β-phase Si3N4 (0001) facet with areal densities [Si-H] = 6.0 nm⁻² and [NH] = 6.0 nm⁻², reaction Si-H* + HfCl4 → Si-HfCl3* + HCl, supercell area of 1.50 nm² by ωB97M-V//r2SCAN+rVV10 (remark: not checked against measurements) -> final-state energy with products adsorbed, relative to reactants at infinite separation 1.34 eV, reaction energy between isolated reactants and isolated products 1.57 eV, by-product desorption energy 0.23 eV
surface reaction MoF5_ads → MoF4_ads + F_ads on single-crystal Mo(110) by r2SCAN+rVV10//rev-vdW-DF2 (remark: this method puts whole depositions too far uphill) -> ΔE of reaction with adsorbates at infinite separation -0.60 eV
reaction CuI* + SiH3* → Cu* + SiH3I* on Cu(111) by r2SCAN+rVV10//rev-vdW-DF2 (remark: this method puts whole depositions too far uphill) -> ΔE of reaction with adsorbates at infinite separation 1.08 eV
the reaction CHNH2* → CNH2* + H* on Ni/Si-terminated NiSi(010) (axes b < a < c) by r2SCAN+rVV10//rev-vdW-DF2 (remark: not checked against measurements) -> ΔE of reaction with adsorbates at infinite separation 0.22 eV
amorphous HfO2 film surface with an areal OH density of 6.7/nm², reaction O-H* + Hf(OtBu)4 → O-Hf(OtBu)3* + tBuOH (Hf(OtBu)4 = tetrakis(tert-butoxo)hafnium) at a full inhibitor layer of butanethiol (bound by BuSH + OH* → C4H9S* + H2O; 3.3 per nm²), less one molecule per cell,, supercell area of 1.19 nm² by r2SCAN+rVV10 (remark: not checked against measurements; one patch of a glass that a learned potential made) -> final-state energy with products adsorbed, relative to reactants at infinite separation -1.02 eV
surface reaction CH2ICHO_ads → CH2ICH_ads + O_ads on single-crystal Ru(0001) by RPBE//rev-vdW-DF2 (remark: not checked against measurements) -> ΔE of reaction with adsorbates at infinite separation -0.95 eV
Si0.5Ge0.5(100)-(2×1), with one H on each dimer atom, reaction PH3 → PH2* + H* (opening one of the surface's Si-Ge bonds), 1.22 nm² cell by r2SCAN+rVV10 (remark: not checked against measurements; one random arrangement of the alloy) -> final-state energy with products adsorbed, relative to reactants at infinite separation -0.25 eV
reaction Rh(EtCp)(CO)2* + O* → Rh(CO)2* + cyclo[C(CH2CH3)(O)CHCHCHCH]* on Rh(111) by RPBE//rev-vdW-DF2 (remark: this method puts whole depositions too far uphill) -> ΔE of reaction with adsorbates at infinite separation 0.72 eV
dimerized Si(100)-(2×1) surface saturated with one H atom per dimer atom, reaction Si-H* + Ru(cymene)(chd) → Si-Ru(cymene)(chd·H)* (Ru(cymene)(chd) = (1,3-cyclohexadiene)(p-cymene)ruthenium), supercell area of 1.18 nm² by HSE06-D3(BJ)//r2SCAN+rVV10 (remark: not checked against measurements; the path runs on past a lower product) -> final-state energy with products adsorbed, relative to reactants at infinite separation -0.93 eV
surface reaction AlH2Cl_ads → AlHCl_ads + H_ads on single-crystal W(110) by rev-vdW-DF2 (remark: this method puts whole depositions too far uphill) -> ΔE of reaction with adsorbates at infinite separation -0.17 eV
reaction Ti(N(CH3)2)2Cl2* → Ti(N(CH3)2)2Cl* + Cl* on Al-terminated γ-TiAl(110) by RPBE//rev-vdW-DF2 (remark: this method puts whole depositions too far uphill) -> ΔE of reaction with adsorbates at infinite separation 0.00 eV
NH3* + Cl* → NH2* + HCl* step on the (111) surface of Ir by r2SCAN+rVV10//rev-vdW-DF2 (remark: not checked against measurements) -> ΔE of reaction with adsorbates at infinite separation 1.61 eV
the reaction CHOH* → HCO* + H* on Si-terminated PtSi(011) (axes b < a < c) by r2SCAN+rVV10//rev-vdW-DF2 (remark: not checked against measurements) -> ΔE of reaction with adsorbates at infinite separation -0.91 eV
the reaction SiHF3* → SiHF2* + F* on Ni-terminated δ-Ni2Si(100) (axes b < a < c) by RPBE//rev-vdW-DF2 (remark: not checked against measurements) -> ΔE of reaction with adsorbates at infinite separation 0.17 eV
the reaction Al(CH3)Cl2* → AlCl2* + CH3* on Al-terminated RuAl(100) by r2SCAN+rVV10//rev-vdW-DF2 (remark: this method puts whole depositions too far uphill) -> ΔE of reaction with adsorbates at infinite separation 0.89 eV
elementary step Si2H6* → SiH3SiH2* + H* on the Si-terminated (011) surface of IrSi (axes b < a < c) by r2SCAN+rVV10//rev-vdW-DF2 (remark: not checked against measurements; an adsorbate has partly split) -> ΔE of reaction with adsorbates at infinite separation -2.51 eV